OH-terminated amorphous HfO2 (6.7 OH nm⁻²), reaction [C4H10O3Si]H* + HfCl4 → [C4H10O3Si]HfCl3* + HCl at a full inhibitor layer of butyltrihydroxysilane (bound by Si(nBu)(OH)3 + OH* → SiC4H11O3* + H2O; 4.2 per nm²), less one molecule per cell,, supercell area 1.19 nm², p_gas = 10 Pa by transition-state theory on optB88-vdW//r²SCAN+rVV10 (remark: not checked against measurements; an unconfirmed saddle; one patch of a glass that a learned potential made; the reference layer relaxed to a lower form; with estimated vibrations) → log10 of the rate constant from the adsorbed state in s⁻¹ at 250 °C 1.7